DFT results

single tungsten atom on the (0001) face of zinc by transition-state theory on r²SCAN+rVV10 (remark: this method missed its lab check on barriers) -> rate per path of hopping in the easiest direction (25 °C) 0.012 s⁻¹, rate per path of hopping in the easiest direction (100 °C) 11 s⁻¹, rate per path of hopping in the easiest direction (250 °C) 24000 s⁻¹, rate per path of hopping in the easiest direction (400 °C) 1.7e+06 s⁻¹